DFT-PBE gives C_Si (q = 0) (3-fold site) in trigonal Si2CGe (P3m1) (36-atom supercell, referenced to the pure elements) a defect formation energy of 4.6 eV.

DFT-PBEsol predicts that cubic BaSrZnWO6 (F-43m) (remark: doubtful: the cell and its end members may not have kept one structure) has an alloy formation enthalpy from the Fm-3m parent compounds Sr2ZnWO6 and Ba2ZnWO6 of 5.879 meV/atom.

HSE06@PBE predicts that the (11-20) surface of MgCdTe2 (P3m1) (6.9 Å film) has an ionization energy of 6.1 eV.

DFT-PBE predicts that a sheet of In3AlGa2Se6 has a hole effective mass m_h* harmonically averaged over directions of 2.621 m₀.

MACE-MPA-0 (machine-learned potential) gives V_C (q = 0) (site 2 of 2) in 2H graphite (carbon) (36-atom supercell, referenced to the pure elements) (remark: doubtful: it includes the strain energy of another functional's geometry) a defect formation energy of 7.2 eV.

PET-OMat-S (machine-learned potential) predicts that a neutral Ta vacancy in TaNiSi (F-43m) (24-atom cell, from the pure elements) has a defect formation energy of -1.1 eV.

DFT (LDA) gives orthorhombic tungsten diphosphide (010) (22.2 Å thick film) a specific surface energy of 1.8 J/m².

DFT-r2SCAN predicts that Cd substituting for In in corundum-type In2O3 (R-3c) (12.5% Cd) has an a-axis lattice constant of 5.536 angstrom, a c lattice constant of 14.66 angstrom, an average distance from the dopant site to its 6 nearest neighbors of 2.281 angstrom and a relative change in volume per atom of 1.070 %.

SevenNet-l3i5 (machine-learned potential) predicts that C_i (q = 0) in L12 PdAu3 (32-atom supercell, Pd-rich conditions) has a defect formation energy of 3.3 eV.

rev-vdW-DF2 gives Sn_S (q = 0) in 1T-tin disulfide (27-atom supercell at +1% equibiaxial strain parallel to (0001), Sn-rich growth conditions) (remark: doubtful: it includes the strain energy of another functional's geometry) a defect formation energy of 1.3 eV.

PET-MAD-S 1.6 (machine-learned potential) gives orthorhombic Si5Ge3Sn2 (Imm2) an incompressibility of 69 GPa.

DFT-PBEsol gives monoclinic AsTaO4 (Pc) a volume of 13 Å^3/atom.

PBE0@PBE predicts that a neutral Sn-on-S antisite (next to 2 Sn and 1 Zr) in ZrSnS4 (Imma) (24-atom cell) has a computed largest energy gap near the Fermi level of 1.833 eV and a computed energy gap between occupied and unoccupied states of 1.833 eV.

DFT-PBEsol gives rhombohedral indium gallium aluminum oxide (InGaAl2O6) (R3) a volume of 10 Å^3/atom.

DFT-PBEsol gives a neutral Ga-on-Cr antisite in CrGaO3 (R32) (40-atom cell, from the pure elements) a defect formation energy of 0.1 eV.

r²SCAN+SOC gives a neutral N vacancy (next to 3 Mo and 3 Ta) in WMo2TaN4 (P-6m2) (32-atom cell) a density of electronic states g(E) within roughly 0.4 eV on either side of the Fermi level of 0.364 states/eV per atom.

DFT-r2SCAN gives Ga3Al3As3SbP2 (P31m) a heat of formation of -0.5 eV/atom.

DFT-PBE gives monoclinic intermetallic FeCo3 (100) (P2/m) (8.4 Å thick film) (remark: doubtful: it includes the strain energy of another functional's geometry) a specific surface energy of 2.5 J/m².

PBE+D3(BJ) gives a 2D sheet of monoclinic zirconium tin platinum sulfide (Zr2SnPtS8) (C2/m) (2-layer slab) a CBM depth below vacuum of 5.3 eV.

DFT-PBE gives V_Ta (q = 0) in monoclinic tantalum niobium carbide (TaNbC) (P2/m) (24-atom supercell, referenced to the pure elements) (remark: doubtful: it includes the strain energy of another functional's geometry) a defect formation energy of 4.9 eV.

PET-OMat-S (machine-learned potential) gives H_i (q = 0) in CuAl2-type Zr2Ni (24-atom supercell, Ni-rich conditions) a defect formation energy of -0.5 eV.

MACE-MPA-0 (machine-learned potential) gives tetragonal Lu2Si4TaNbO16 (P-4m2) a volume of 11 Å^3/atom.

r²SCAN+D3(BJ) predicts that orthorhombic indium gallium aluminum antimonide (InGaAl2Sb4) (Pmm2) has a computed largest energy gap near the Fermi level of 0.860 eV and a computed energy gap between occupied and unoccupied states of 0.860 eV.

DFT-PBE gives cubic hafnium phosphide (001) (Fm-3m) (15.7 Å thick film) a density of electronic states g(E) within roughly 0.2 eV on either side of the Fermi level of 0.401 states/eV per atom.

rSCAN gives Cd substituting for Ga (site 2 of 3) in Ga3AsP2 (P21) (1 in 12) a computed largest energy gap near the Fermi level of 1.291 eV and a computed energy gap between occupied and unoccupied states of 0.000 eV.

optB86b-vdW gives monoclinic WMoS3Se (Pm) (remark: doubtful) an electron effective mass m* of 0.57 m₀.

rSCAN gives orthorhombic tantalum niobium tungsten selenide (TaNbW2Se8) (Pmm2) (remark: doubtful: it includes the strain energy of another functional's geometry) a heat of formation of -0.8 eV/atom.

DFT-r2SCAN predicts that monoclinic GeSiO4 (P2_1) has a heat of formation of -2.4 eV/atom.

PBE+D3(BJ) gives Si_Ga in rhombohedral AgGaNBr (R3m) (sublattice concentration 1/7) (remark: doubtful: it includes the strain energy of another functional's geometry) a substitutional energy of -0.3 eV.

PBE+D3(BJ) gives a sheet of SbNbSe4 (P2/m) (2 layers) a mean nearest-neighbour distance of 2.600 angstrom, an out-of-plane distance between the outermost atoms of 9.099 angstrom and an average interlayer distance d of 5.873 angstrom.

DFT-PBEsol predicts that the (10-10) face of trigonal palladium chromium antimonide (PdCrSb2) (P-3m1) (10.6 Å thick film) has a mean nearest-neighbour distance of 2.687 angstrom, a slab thickness between the outermost nuclei of 9.225 angstrom and a smallest interatomic separation of 2.653 angstrom.

DFT-PBEsol predicts that orthorhombic Pt2GeSi (010) (Pmc2_1) (6.0 Å thick film) has a mean nearest-neighbour distance of 2.370 angstrom, a slab thickness between the outermost nuclei of 4.450 angstrom and a smallest interatomic separation of 2.316 angstrom.